crystal; case; method; remark; result
gas-phase dissociative ionization e⁻ + GaCl2(NHtBu) → GaCl2⁺ + NHtBu + 2 e⁻; -; PBE0-D3(BJ)//ωB97X-D3(BJ); not checked against measurements; thermochemical threshold energy at 0 K 11.49 eV
amorphous indium gallium zinc oxide with an atomic ratio of In:Ga:Zn = 2:2:1; "Ga atom (bonded to 5 O; 3.23 Å from the defect) at interstitial H (charge +1; as a hydroxyl; nearest metals Zn at 2.3 Å, Zn at 2.5 Å, In at 2.7 Å, Ga at 2.9 Å and Ga at 3.0 Å)"; r2SCAN meta-GGA; "such values missed their lab check; a learned potential made the glass; includes a lasting rearrangement of the glass"; "quadrupole coupling C_Q of ⁷¹Ga 10.9 MHz; field-gradient asymmetry η 0.55"
reaction Ru(tmm)* + O* → Ru(CH2C(CH)CH2)* + OH* on Ru(0001); tmm: trimethylenemethane; harmonic transition-state theory on rev-vdW-DF2; this method missed its lab check on barriers; "log10 of the forward rate constant in s⁻¹ (200 °C, per site at unit coverages) -2.5; log10 of the forward rate constant in s⁻¹ (300 °C, per site at unit coverages) 0.2; log10 of the forward rate constant in s⁻¹ (400 °C, per site at unit coverages) 2.1; log10 of the backward rate constant in s⁻¹ (300 °C, per site at unit coverages) 3.4"
cubic zinc-blende AlN with 4.17% of the cations substituted by In; stress-free, one quasi-random Al46In2N48 cell; r2SCAN+rVV10; -; "effective coordination number of Al 4.0; mean bond length of Al 1.893 Å; effective coordination number of In 4.0; mean bond length of In 2.104 Å; effective coordination number of N 3.9; mean bond length of N 1.897 Å"
•Ga≡N3 defect near the interface of SiO2 on polar-face GaN; 0.7 Å into the GaN from interface 1, the Ga face, (0001), of GaN against SiO2, total charge +1, reaction: Ga-H + H on an anion → bare Ga + H2; HISS; "one path at one site in one model; not checked against measurements"; "forward barrier 0.50 eV; reverse barrier 0.21 eV; reaction energy (final less initial state) 0.29 eV"
pristine monoclinic HfO2(-111); one impact of a neutral 15 eV Ar atom, incident along the normal, aimed at a point 0.1 Å from the middle of the widest gap between the top atoms, on a line that passes 0.30 Å from O 2.0 Å below the top and 1.78 Å from Hf 1.5 Å below the top, slab at 0 K, at the moment of the greatest force on the projectile; r2SCAN+rVV10 on r2SCAN geometries; "not checked against measurements; one trajectory, not a mean"; potential energy (relative to the slab at rest and the projectile far away) 10.00 eV
H adatom defect in free-standing monolayer GaSe; -; rev-vdW-DF2; "the same atoms are lower as another defect; not checked against measurements"; formation energy when neutral (from H2 gas) 1.82 eV
amorphous SiO2 film surface with an areal OH density of 4.1/nm²; "reaction O-H* + Hf(NMe2)4 → O-Hf(NMe2)3* + HNMe2 (Hf(NMe2)4 = tetrakis(dimethylamido)hafnium) at a full inhibitor layer of butyltrihydroxysilane (bound by Si(nBu)(OH)3 + H* → SiC4H11O2* + H2O; 2.8 per nm²), less one molecule per cell,, 1.45 nm² cell, gas at 10 Pa"; transition-state theory on HSE06-D3(BJ)//r2SCAN+rVV10; "not checked against measurements; from a constrained structure, not a true saddle; one patch of a glass that a learned potential made; the slab has a lower form; with estimated vibrations"; "log10 of the net rate per site in s⁻¹, ignoring competing reactions (150 °C) 4.1; log10 of the net rate per site in s⁻¹, ignoring competing reactions (250 °C) 4.1; log10 of the net rate per site in s⁻¹, ignoring competing reactions (350 °C) 4.0"
aqueous-phase ligand exchange [Ni(C3H2O4)(H2O)4] + C3H2O4²⁻ → [Ni(C3H2O4)2(H2O)2]²⁻ + 2 H2O; ligand, in any protonation state: malonate; r2SCAN-D4/SMD//B3LYP-D4 with no outer waters; "the same calculation in ωB97M-V/SMD missed its lab check; the method's mean absolute error on like measurements is 8.8 log units"; log10 of the binding constant at 25 °C 10.1
diamond cubic silicon; Bi(Si)–Sb(Si) center, charge 0, atom: Si with 3 Si at 2.33 to 2.35 Å and 1 Sb at 2.52 Å, 2.5 Å from the defect; HSE06 ΔSCF on r2SCAN geometries; "such values missed their lab check; one k-point can split like atoms by about 0.3 eV; the frozen core may make Si's shifts 10 to 20% too large"; core-level Si 2p binding-energy shift (relative to the perfect crystal) 0.06 eV
In-Zn-O in the amorphous phase (In:Zn at. ratio 1:5); "O atom (bonded to 4 Zn; 3.36 Å from the defect) at an O vacancy (charge 0; the missing O was bonded to 4 Zn; nearest metals Zn at 1.4 Å, Zn at 1.7 Å, Zn at 2.1 Å, Zn at 2.5 Å and Zn at 3.6 Å)"; LAK on r2SCAN geometries; "such values missed their lab check; a learned potential made the glass; the sign means little, as η is near 1"; quadrupole coupling C_Q of ¹⁷O -3.53 MHz
In-Zn-O in the amorphous phase (In:Zn at. ratio 1:1); Zn atom (bonded to 4 O at 1.95 to 2.03 Å), defect-free, quenched sample 2; HSE06 on r2SCAN geometries; "such values missed their lab check; a learned potential made the glass"; quadrupole coupling C_Q of ⁶⁷Zn 23.3 MHz
an O vacancy near the interface of SiO2 on the polar faces of 4H-SiC; 0.4 Å into the amorphous SiO2 from interface 2, the C face, (000-1), of 4H-SiC against SiO2, total charge 0, reaction: Si-C + H2 → Si-H + H-C; HSE06 + transition-state theory with a kT/h prefactor; "one path at one site in one model; not checked against measurements"; "log10 of the zero-point-corrected forward rate per second (at 125 °C) 2.3; log10 of the zero-point-corrected forward rate per second (at 400 °C) 6.9; log10 of the zero-point-corrected reverse rate per second (at 125 °C) -20.4; log10 of the zero-point-corrected reverse rate per second (at 400 °C) -6.6"
gaseous GaMe2(iPr); name: isopropyldimethylgallium; ωB97X-D3(BJ); -; "shortest Ga-C distance (center to ligand) 1.973 Å; longest Ga-C distance (center to ligand) 1.985 Å; smallest C-Ga-C angle 119 degrees; largest C-Ga-C angle 122 degrees"
amorphous Al2O3 between Mo(110) electrodes with 6.2 more O per nm²; "O atom (bonded to 1 Al at 1.83 Å and 4 Mo at 2.21 to 2.54 Å; 1.2 Å outside the electrode's outer plane) in a stack"; LAK ΔSCF on r2SCAN geometries; "atoms' shifts narrowly missed their lab check; one small model of the interface; the stack has a lower, rebuilt form; the oxide's binding energies are probably too high"; core-level O 1s binding energy (from the Fermi level, calibrated to one measured line) 530.76 eV
exit-channel complex of the gas-phase TiBr4 + AlCl3 → TiBr3Cl + AlBrCl2 ligand exchange; singlet; ωB97X-D3(BJ); -; "Ti-Br distance (bond that the reaction breaks) 4.53 Å; Ti-Br Mayer bond order (bond that the reaction breaks) 0.00; Al-Cl distance (bond that the reaction breaks) 2.22 Å; Al-Cl Mayer bond order (bond that the reaction breaks) 0.73; Ti-Cl distance (bond that the reaction forms) 2.46 Å; Ti-Cl Mayer bond order (bond that the reaction forms) 0.63"